First-principles data

Compound	Space group	Case	Theory	Remark	Classical hole trapping barrier from configuration-coordinate potential energy curves, defect charge -1 before capture [eV]	ΔEb for h⁺ capture (Marcus), initial charge state -1 [eV]
monoclinic HfO2	P21/c	W on Hf's site next to a vacancy of Hf, net spin 0 μB at charge 0 and 1 μB at charge -1	r2SCAN	one charge is never the lowest (negative U); the carrier changes its orbital on the way; one vibration describes it poorly; the host also self-traps holes; from an extrapolated curve; such barriers missed their lab check, and real ones can be far lower	0.68	0.46